Simulation summary

amorphous InGaZnO4, O atom (bonded to 1 In, 1 Ga and 2 Zn; 3.34 Å from the defect) at an O vacancy (charge +2; the missing O was bonded to 2 In and 1 Ga; nearest metals Ga at 2.4 Å, In at 2.5 Å, In at 2.5 Å, Ga at 3.0 Å and Zn at 3.1 Å) by DFT (r2SCAN) (remark: such values missed their lab check; a learned potential made the glass) → ¹⁷O quadrupole coupling C_Q (eQV_zz/h) -1.96 MHz, asymmetry parameter of the nuclear quadrupole interaction 0.28